Calculated properties

formula	symmetry	system	theory	remark	net moment [μB per atom]
Fe10Si	C2/m, monoclinic	-	GGA-PBEsol	-	1.82
Ir2Co	C2/m	(100) surface, 4.7 Å film	PBEsol+SOC	-	0.53
Mn8Co10NiPd	I4/mmm	-	GGA-PBEsol	-	1.70
ScHfCuGa	F-43m	(110) surface, 6.9 Å film	r²SCAN	doubtful	0.22